Computed values

* monoclinic Cu2HgSe3 (space group Cc): HSE06 hybrid DFT calculated band gap 0.0 eV
* monoclinic CuGe2P3 (space group Cc): HSE06 hybrid DFT calculated band gap 0.6 eV [lab value: CuGe2P3 (phase not stated): band gap = 0.9 eV (298 K)]
* tetragonal Mg2CdZn2Te5 (space group I-4m2), start: r²SCAN: GW (G0W0 from r2SCAN) calculated band gap 2.7 eV
* tetragonal Cs2CaBr4 (space group I4/mmm): G0W0 with spin-orbit coupling calculated band gap 7.2 eV
* breyite (monocalcium silicate): DD-r2SCANH calculated band gap 8.7 eV
* orthorhombic AgMgGaSe3 (space group C222_1): DD-r2SCANH with spin-orbit coupling calculated band gap 2.4 eV
* pyrite-type GeN2: r2SCAN+rVV10 calculated band gap 3.0 eV
* orthorhombic sodium magnesium trifluoride (space group Pnma): HSE06 hybrid DFT calculated band gap 9.4 eV
* tetragonal MgCd3S4 (space group P-4m2): DD-r2SCANH with spin-orbit coupling calculated band gap 3.2 eV
* monoclinic Ag2HgSiTe2S2 (space group C2): an optimally tuned hybrid with spin-orbit coupling calculated band gap 1.4 eV
* rhombohedral barium orthoarsenate (space group R-3m): DD-RSH-CAM with spin-orbit coupling calculated band gap 8.3 eV
* cubic Al8SbAs7 (space group F-43m): HSE06 hybrid DFT calculated band gap 1.6 eV
* CdAlSbS (space group Cc): G0W0 with spin-orbit coupling calculated band gap 1.8 eV
* orthorhombic MgZn2S3 (space group Cmc2_1): DD-r2SCANH with spin-orbit coupling calculated band gap 4.6 eV
* orthorhombic Ag3PTe4 (space group Pmn2_1): HSE06 hybrid DFT calculated band gap 0.6 eV
* orthorhombic Ba5As2O2 (space group Ima2): HSE06 hybrid DFT calculated band gap 1.7 eV